trigonal BaRuFeO6 (P312, No. 149) | DFT-PBEsol (remark: doubtful) | lowest Γ-point phonon frequency excluding acoustic modes (imaginary reported as negative) 92.56 cm-1
rhombohedral LaSI (R-3m, No. 166) | r²SCAN+D3(BJ) | lowest Γ-point phonon frequency excluding acoustic modes (imaginary reported as negative) 46.92 cm-1 | mean phonon thermal conductivity κph at a temperature of 300 K 2.443 W/(m K) | κ_lat ⊥ c at 300 K 3.328 W/(m K) | κph ∥ c at 300 K 0.675 W/(m K) | average κL at 300 K (isotopically pure) 2.447 W/(m K)
monoclinic Cs2ThAu2Se4 (C2/m, No. 12) | PET-MAD-S 1.6 (machine-learned potential) | lowest Γ-point phonon frequency excluding acoustic modes (imaginary reported as negative) 27.95 cm-1
orthorhombic SrYZn4 (Immm, No. 71) | HISS | lowest Γ-point phonon frequency excluding acoustic modes (imaginary reported as negative) -39.60 cm-1
CdSe (Fm-3m), +2.4% biaxial strain in the (110) plane, other dimensions held | DFT-HSE06 | lowest Γ-point phonon frequency excluding acoustic modes (imaginary reported as negative) 32.49 cm-1
cubic NbCoNiAl (F-43m, No. 216), +2% uniaxial strain parallel to [111] | DFT-PBEsol | lowest Γ-point phonon frequency excluding acoustic modes (imaginary reported as negative) 100.5 cm-1
monoclinic Sr2SiF8 (C2/m, No. 12) | DFT-r2SCAN | lowest Γ-point phonon frequency excluding acoustic modes (imaginary reported as negative) 77.39 cm-1
trirutile-type MgTa2O6 | MACE-MPA-0+D3(BJ) (machine-learned potential) | lowest Γ-point phonon frequency excluding acoustic modes (imaginary reported as negative) 41.66 cm-1
tetragonal Cr3WSb8 (P422, No. 89), (110) in-plane biaxial strain of -1.2% | DFT-r2SCAN | lowest Γ-point phonon frequency excluding acoustic modes (imaginary reported as negative) 48.69 cm-1
tetragonal MgGeN2 (I-42d, No. 122), under 6 GPa pressure | PET-OMat-S (machine-learned potential) | lowest Γ-point phonon frequency excluding acoustic modes (imaginary reported as negative) 248.9 cm-1 | mean phonon thermal conductivity κph at a temperature of 300 K 59.52 W/(m K) | κ_lat ⊥ c at 300 K 58.95 W/(m K) | κph ∥ c at 300 K 60.67 W/(m K) | average κL at 300 K (isotopically pure) 65.98 W/(m K)
tetragonal AuCu4 (I4/m, No. 87) | PET-OMat-S (machine-learned potential) | lowest Γ-point phonon frequency excluding acoustic modes (imaginary reported as negative) 112.3 cm-1
trigonal Ga9NAs8 (P31m, No. 157) | DFT-PBEsol | lowest Γ-point phonon frequency excluding acoustic modes (imaginary reported as negative) 53.40 cm-1
hexagonal SrHgSi (P6_3/mmc, No. 194), +2.4% [0001] uniaxial strain, lateral dimensions fixed | DFT (LDA) | lowest Γ-point phonon frequency excluding acoustic modes (imaginary reported as negative) 42.65 cm-1
orthorhombic Ta2V2CN (Imm2, No. 44) | PET-OMat-S (machine-learned potential) | lowest Γ-point phonon frequency excluding acoustic modes (imaginary reported as negative) 117.2 cm-1
hexagonal Ti3CuN2 (P6_3/mmc, No. 194) | PET-MAD-S 1.6 (machine-learned potential) | lowest Γ-point phonon frequency excluding acoustic modes (imaginary reported as negative) 48.21 cm-1
orthorhombic CoBiSe (Pmn2_1, No. 31) | HSEsol | lowest Γ-point phonon frequency excluding acoustic modes (imaginary reported as negative) 91.53 cm-1
orthorhombic InAlPBi (Pmc2_1, No. 26) | DFT-PBEsol (remark: metallic, and in good metals electrons carry most of the heat; the lattice part leaves out scattering by electrons, so may be too high) | lowest Γ-point phonon frequency excluding acoustic modes (imaginary reported as negative) 15.49 cm-1 | mean phonon thermal conductivity κph at a temperature of 300 K 5.477 W/(m K) | average κL at 300 K (isotopically pure) 5.480 W/(m K)
CaCuO2 (P4/mmm), -2% uniaxial strain along [100] | rev-vdW-DF2 | lowest Γ-point phonon frequency excluding acoustic modes (imaginary reported as negative) 123.2 cm-1
TiZr2Al (I4/mmm) | DFT-PBEsol | lowest Γ-point phonon frequency excluding acoustic modes (imaginary reported as negative) 128.4 cm-1 | ab-plane electron-phonon resistivity at 300 K 35.24 μΩ·cm | phonon-limited electrical resistivity ρc at 300 K 80.82 μΩ·cm | electron-phonon coupling constant λ 0.616 | electronic mean free path ℓ at 300 K 2.897 nm
K2CuIrH6 (P-3m1), +0.5% biaxial strain in the (0001) plane | PBEsol+SOC | lowest Γ-point phonon frequency excluding acoustic modes (imaginary reported as negative) -42.64 cm-1
AuInTe2 (I-42d), on the lattice of AgInTe2 | DFT-r2SCAN | lowest Γ-point phonon frequency excluding acoustic modes (imaginary reported as negative) 16.32 cm-1
hexagonal FeS (P6_3/mmc, No. 194) | DFT-PBEsol (remark: doubtful) | lowest Γ-point phonon frequency excluding acoustic modes (imaginary reported as negative) 76.49 cm-1
Hf2AlN (Immm) | SevenNet-l3i5 (machine-learned potential) | lowest Γ-point phonon frequency excluding acoustic modes (imaginary reported as negative) 108.5 cm-1
monoclinic CdSnSiO5 (C2/c, No. 15), under 8 GPa pressure | DFT-HSE06 | lowest Γ-point phonon frequency excluding acoustic modes (imaginary reported as negative) 24.26 cm-1
rhombohedral MgZrN2 (R-3m, No. 166), under 10 GPa pressure | DFT-r2SCAN | lowest Γ-point phonon frequency excluding acoustic modes (imaginary reported as negative) 190.1 cm-1 | mean phonon thermal conductivity κph at a temperature of 300 K 25.20 W/(m K) | κ_lat ⊥ c at 300 K 28.45 W/(m K) | κph ∥ c at 300 K 18.70 W/(m K) | average κL at 300 K (isotopically pure) 26.58 W/(m K)
monoclinic AgNCO (P2_1/m, No. 11), (001) in-plane biaxial strain of +2% | r²SCAN+D3(BJ) | lowest Γ-point phonon frequency excluding acoustic modes (imaginary reported as negative) 34.01 cm-1
tetragonal LaCoSb2 (P4/nmm, No. 129) | DFT-r2SCAN | lowest Γ-point phonon frequency excluding acoustic modes (imaginary reported as negative) 57.92 cm-1
rhombohedral CrAlH6 (R-3, No. 148) | HSE12s | lowest Γ-point phonon frequency excluding acoustic modes (imaginary reported as negative) 298.4 cm-1
orthorhombic CaZr2TeO8 (Cmmm, No. 65), (001) in-plane biaxial strain of +3% | HSEsol | lowest Γ-point phonon frequency excluding acoustic modes (imaginary reported as negative) 104.4 cm-1
orthorhombic ordered InSe0.5S0.5 (Pmn2_1, No. 31) | DFT-r2SCAN | lowest Γ-point phonon frequency excluding acoustic modes (imaginary reported as negative) 38.25 cm-1 | mean phonon thermal conductivity κph at a temperature of 300 K 4.637 W/(m K) | average κL at 300 K (isotopically pure) 4.670 W/(m K)
KCs2BP2 (I4/mmm) | DFT-PBEsol | lowest Γ-point phonon frequency excluding acoustic modes (imaginary reported as negative) -59.01 cm-1
hexagonal CuAg (P6/mmm, No. 191), with the lattice vectors of CuIn | DFT-PBEsol | lowest Γ-point phonon frequency excluding acoustic modes (imaginary reported as negative) -41.03 cm-1